Crystal & Case & Method & Remark & Result \\
\hline
amorphous In-Ga-Zn-O (In:Ga:Zn = 5:1:6) & O atom (bonded to 1 In and 3 Zn; 3.49 Å from the defect) (the lower in coupling of 2 such) at an O vacancy holding one H (charge -1; as H on metal; the missing O was bonded to 2 In and 2 Zn; nearest metals Zn at 1.8 Å, In at 2.0 Å, Zn at 2.3 Å, In at 2.7 Å and In at 3.7 Å) & r2SCAN meta-GGA & such values missed their lab check; a learned potential made the glass; it may ionize in a larger cell; metals trap two of the electrons, and in HSE06 such forms are almost never as stable as charge +1 & ¹⁷O C_Q 1.41 MHz; quadrupolar asymmetry parameter η$_{Q}$ 0.48 \\
InGaZnO$_{4}$ in a low-density amorphous state at 4.75 g/cm³ & O atom (bonded to 2 In and 1 Ga; 3.20 Å from the defect) at an O vacancy (charge 0; the missing O was bonded to 1 In and 2 Ga; nearest metals In at 1.6 Å, Ga at 1.6 Å, Ga at 2.5 Å, Ga at 3.3 Å and Ga at 3.6 Å) & HSE06 on r2SCAN geometries & such values missed their lab check; a learned potential made the glass; includes a lasting rearrangement of the glass & ¹⁷O C_Q 5.56 MHz \\
amorphous In-Ga-Zn-O (In:Ga:Zn = 3:1:1) & O atom (neighbours Ga at 1.89 Å (which has 5 O), In at 2.03 Å (4 O), In at 2.17 Å (5 O); 2.61 Å from the defect) at an O vacancy (charge +2; the missing O was bonded to 4 In; nearest metals In at 2.4 Å, Ga at 2.4 Å, In at 2.6 Å, In at 2.7 Å and In at 2.7 Å) & LAK on r2SCAN geometries & such values missed their lab check; a learned potential made the glass; the structure isn't a minimum in HSE06 & ¹⁷O C_Q 5.95 MHz; quadrupolar asymmetry parameter η$_{Q}$ 0.36 \\
amorphous In-Zn oxide (In:Zn = 1:3) & O atom (bonded to 4 Zn; 3.78 Å from the defect) at an O vacancy holding one H (charge -1; as H on metal; the missing O was bonded to 1 In and 3 Zn; nearest metals In at 1.4 Å, Zn at 1.8 Å, Zn at 2.1 Å, Zn at 2.7 Å and Zn at 3.3 Å) & HSE06 on r2SCAN geometries & such values missed their lab check; a learned potential made the glass; it may ionize in a larger cell; metals trap two of the electrons, and in HSE06 such forms are almost never as stable as charge +1 & ¹⁷O C_Q 3.42 MHz \\
amorphous In-Ga-Zn-O (In:Ga:Zn = 1:3:2) & O atom (bonded to 1 Ga and 2 Zn; 3.67 Å from the defect) at an O vacancy (charge +2; the missing O was bonded to 1 Ga and 2 Zn; nearest metals Zn at 2.4 Å, Zn at 2.6 Å, Ga at 2.8 Å, Ga at 3.4 Å and Ga at 3.4 Å) & r2SCAN meta-GGA & such values missed their lab check; a learned potential made the glass & ¹⁷O C_Q 3.14 MHz; quadrupolar asymmetry parameter η$_{Q}$ 0.48 \\
amorphous In-Ga-Zn-O (In:Ga:Zn = 2:1:2) & O atom (bonded to 2 In and 2 Zn; 3.28 Å from the defect) at interstitial H (charge -1; as H on metal; nearest metals Ga at 1.7 Å, In at 1.9 Å, In at 3.0 Å, Ga at 3.0 Å and In at 3.2 Å) & LAK on r2SCAN geometries & such values missed their lab check; a learned potential made the glass; usually not the lowest form at this charge & ¹⁷O C_Q -1.69 MHz \\
amorphous In-Ga-Zn-O (In:Ga:Zn = 4:2:3) & O atom (bonded to 4 In; 3.70 Å from the defect) at an O vacancy (charge +2; the missing O was bonded to 3 In and 1 Ga; nearest metals In at 2.0 Å, In at 2.4 Å, In at 2.7 Å, Ga at 2.9 Å and In at 3.2 Å) & LAK on r2SCAN geometries & such values missed their lab check; a learned potential made the glass & ¹⁷O C_Q -2.00 MHz \\
amorphous In-Ga-Zn-O (In:Ga:Zn = 2:2:1) & O atom (bonded to 1 In, 2 Ga and 1 Zn; 2.32 Å from the defect) at interstitial H (charge -1; as H on metal; nearest metals Ga at 1.6 Å, In at 1.9 Å, Ga at 2.7 Å, Zn at 3.1 Å and Ga at 3.2 Å) & HSE06 on r2SCAN geometries & such values missed their lab check; a learned potential made the glass; usually not the lowest form at this charge & ¹⁷O C_Q -2.69 MHz \\
amorphous In2O3 & O atom (bonded to 4 In; 3.65 Å from the defect) at an O vacancy holding one H (charge +1; as H on metal; the missing O was bonded to 4 In; nearest metals In at 2.2 Å, In at 2.2 Å, In at 2.4 Å, In at 2.6 Å and In at 3.6 Å) & HSE06 on r2SCAN geometries & such values missed their lab check; a learned potential made the glass; includes a lasting rearrangement of the glass & ¹⁷O C_Q -1.81 MHz \\
amorphous In-Ga-Zn oxide (In:Ga:Zn = 1:4:1) & O atom (bonded to 4 Ga; 3.02 Å from the defect) at interstitial H (charge +1; as a hydroxyl; nearest metals Ga at 2.4 Å, Ga at 2.5 Å, Ga at 2.6 Å, Ga at 2.6 Å and In at 2.7 Å) & LAK on r2SCAN geometries & such values missed their lab check; a learned potential made the glass & ¹⁷O C_Q -2.40 MHz \\
amorphous indium-zinc oxide (1:1 In:Zn) & O atom (bonded to 2 In and 2 Zn; 3.40 Å from the defect) at interstitial H (charge -1; as H on metal; nearest metals Zn at 1.6 Å, In at 2.1 Å, In at 2.3 Å, Zn at 2.6 Å and Zn at 3.1 Å) & LAK on r2SCAN geometries & such values missed their lab check; a learned potential made the glass; usually not the lowest form at this charge; includes a lasting rearrangement of the glass & ¹⁷O C_Q -1.56 MHz \\
glassy Ga$_{2}$O$_{3}$ & O atom (bonded to 3 Ga; 2.77 Å from the defect) at an O vacancy holding two H (charge +2; as one H on metal and a hydroxyl; the missing O was bonded to 3 Ga; nearest metals Ga at 1.8 Å, Ga at 1.8 Å, Ga at 2.6 Å, Ga at 3.1 Å and Ga at 3.5 Å) & HSE06 on r2SCAN geometries & such values missed their lab check; a learned potential made the glass & ¹⁷O C_Q 6.67 MHz \\
amorphous indium-gallium oxide (1:1 In:Ga) & O atom (bonded to 1 In and 2 Ga; 2.69 Å from the defect) at an O vacancy holding one H (charge -1; as H on metal; the missing O was bonded to 3 In and 1 Ga; nearest metals Ga at 1.7 Å, In at 1.8 Å, In at 2.5 Å, Ga at 3.6 Å and Ga at 3.7 Å) & HSE06 on r2SCAN geometries & such values missed their lab check; a learned potential made the glass; metals trap two of the electrons, and in HSE06 such forms are almost never as stable as charge +1 & ¹⁷O C_Q 4.13 MHz \\
amorphous In-Ga oxide (In:Ga = 3:1) & O atom (bonded to 3 In; 2.33 Å from the defect) at interstitial H (charge +1; as a hydroxyl; nearest metals In at 2.4 Å, Ga at 2.7 Å, In at 2.7 Å, In at 2.8 Å and In at 2.9 Å) & r2SCAN meta-GGA & such values missed their lab check; a learned potential made the glass & ¹⁷O C_Q 4.58 MHz; quadrupolar asymmetry parameter η$_{Q}$ 0.25 \\
amorphous In-Ga-Zn-O (In:Ga:Zn = 3:1:2) & O atom (bonded to 3 Ga; 3.70 Å from the defect) at interstitial H (charge +1; as a hydroxyl; nearest metals Zn at 2.4 Å, In at 2.5 Å, In at 2.7 Å, Ga at 3.0 Å and In at 3.0 Å) & r2SCAN meta-GGA & such values missed their lab check; a learned potential made the glass & ¹⁷O C_Q 6.14 MHz; quadrupolar asymmetry parameter η$_{Q}$ 0.20 \\
amorphous indium-zinc oxide (2:1 In:Zn) & O atom (bonded to 3 In; 3.22 Å from the defect) at interstitial H (charge +1; as a hydroxyl; nearest metals Zn at 2.3 Å, In at 2.6 Å, In at 2.7 Å, In at 2.8 Å and In at 2.8 Å) & r2SCAN meta-GGA & such values missed their lab check; a learned potential made the glass & ¹⁷O C_Q -4.19 MHz; quadrupolar asymmetry parameter η$_{Q}$ 0.64 \\
amorphous In-Ga-Zn-O (In:Ga:Zn = 1:2:1) & O atom (bonded to 2 In, 1 Ga and 1 Zn at 1.96 to 2.16 Å), defect-free, quenched sample 2 & LAK on r2SCAN geometries & such values missed their lab check; a learned potential made the glass & ¹⁷O C_Q 1.62 MHz \\
amorphous In-Ga-Zn oxide (In:Ga:Zn = 2:1:3) & O atom (bonded to 1 In, 1 Ga and 2 Zn; 2.95 Å from the defect) at interstitial H (charge -1; as a hydroxyl; nearest metals Zn at 2.3 Å, Zn at 2.4 Å, Zn at 2.5 Å, In at 2.5 Å and Zn at 2.7 Å) & HSE06 on r2SCAN geometries & such values missed their lab check; a learned potential made the glass; it may ionize in a larger cell; metals trap two of the electrons, and in HSE06 such forms are almost never as stable as charge +1; includes a lasting rearrangement of the glass & ¹⁷O C_Q -1.89 MHz \\
amorphous In-Zn oxide (In:Zn = 5:1) & O atom (bonded to 3 In and 1 Zn at 2.05 to 2.35 Å), defect-free, quenched sample 1 & r2SCAN meta-GGA & such values missed their lab check; a learned potential made the glass; the sign means little, as η is near 1 & ¹⁷O C_Q 3.53 MHz; quadrupolar asymmetry parameter η$_{Q}$ 0.94 \\
amorphous In-Ga-Zn-O (In:Ga:Zn = 10:1:1) & O atom (bonded to 3 In and 1 Ga; 3.21 Å from the defect) at interstitial H (charge +1; as a hydroxyl; nearest metals In at 2.6 Å, In at 2.7 Å, In at 2.7 Å, Ga at 2.9 Å and In at 3.0 Å) & LAK on r2SCAN geometries & such values missed their lab check; a learned potential made the glass & ¹⁷O C_Q -2.19 MHz \\
amorphous In-Ga-Zn-O (In:Ga:Zn = 4:1:1) & O atom (bonded to 2 In and 2 Zn; 2.26 Å from the defect) at interstitial H (charge -1; as a hydroxyl; nearest metals Ga at 2.5 Å, Zn at 2.7 Å, In at 2.7 Å, Zn at 3.1 Å and In at 3.2 Å) & r2SCAN meta-GGA & such values missed their lab check; a learned potential made the glass; it may ionize in a larger cell; metals trap two of the electrons, and in HSE06 such forms are almost never as stable as charge +1 & ¹⁷O C_Q -1.71 MHz; quadrupolar asymmetry parameter η$_{Q}$ 0.03 \\